Simulation summary

Sr₂IrN [I-42d, No. 122] was studied in r²SCAN+rVV10, where its interband contribution to ε_2 at 0.5 eV equals 16, its interband contribution to ε_2 at 0.75 eV equals 19, its interband contribution to ε_2 at 1 eV equals 14, its interband contribution to ε_2 at 1.25 eV equals 16, its interband contribution to ε_2 at 1.5 eV equals 7.9 and its interband contribution to ε_2 at 2 eV equals 7.3.
Sc₄Ir₃Pt [R-3m, No. 166] was studied in r2SCAN meta-GGA, where its interband contribution to ε_2 at 3 eV equals 6.4 and its interband contribution to ε_2 at 5 eV equals 18.
SrNi₂P₂ [I4/mmm, No. 139] was studied in r2SCAN meta-GGA, where its interband contribution to ε_2 at 0.5 eV equals 52, its interband contribution to ε_2 at 0.75 eV equals 32, its interband contribution to ε_2 at 1 eV equals 19, its interband contribution to ε_2 at 1.25 eV equals 10, its interband contribution to ε_2 at 1.5 eV equals 8.9 and its interband contribution to ε_2 at 2 eV equals 4.5.
Within r2SCAN meta-GGA, ScPd5 [P-62m] is found to have an interband contribution to ε_2 at 0.5 eV of 42, an interband contribution to ε_2 at 0.75 eV of 34, an interband contribution to ε_2 at 1 eV of 27, an interband contribution to ε_2 at 1.25 eV of 30, an interband contribution to ε_2 at 1.5 eV of 27 and an interband contribution to ε_2 at 2 eV of 25.
Within r2SCAN meta-GGA, Ti₂FeNi [P4/mmm, No. 123] is found to have an interband contribution to ε_2 at 0.5 eV of 32, an interband contribution to ε_2 at 0.75 eV of 24, an interband contribution to ε_2 at 1 eV of 24, an interband contribution to ε_2 at 1.25 eV of 25, an interband contribution to ε_2 at 1.5 eV of 21 and an interband contribution to ε_2 at 2 eV of 19.
SrLa₄Y₃Te₈ [R-3m, No. 166] was studied in r²SCAN+rVV10, where its interband contribution to ε_2 at 3 eV equals 1.8 and its interband contribution to ε_2 at 5 eV equals 9.7.
Nb2MoIr [P4/mmm] was studied in r2SCAN meta-GGA, where its interband contribution to ε_2 at 0.5 eV equals 52, its interband contribution to ε_2 at 0.75 eV equals 46, its interband contribution to ε_2 at 1 eV equals 36, its interband contribution to ε_2 at 1.25 eV equals 32, its interband contribution to ε_2 at 1.5 eV equals 51 and its interband contribution to ε_2 at 2 eV equals 36.
Within r2SCAN meta-GGA, BaNi₂In₉ [P6/mmm, No. 191] is found to have an interband contribution to ε_2 at 0.5 eV of 74, an interband contribution to ε_2 at 0.75 eV of 62, an interband contribution to ε_2 at 1 eV of 62, an interband contribution to ε_2 at 1.25 eV of 59, an interband contribution to ε_2 at 1.5 eV of 43 and an interband contribution to ε_2 at 2 eV of 25.